According to rev-vdW-DF2, Al(CH3)2F/Mo(111) has a change in zero-point vibrational energy (ZPVE) upon adsorption of -0.01 eV, a total net Bader charge summed over the adsorbate atoms of -0.30 e, a ΔΦ (after minus before adsorption) at one adsorbate per 1.2 nm² of -0.31 eV and a highest harmonic wavenumber of the adsorbate of 2973 cm-1.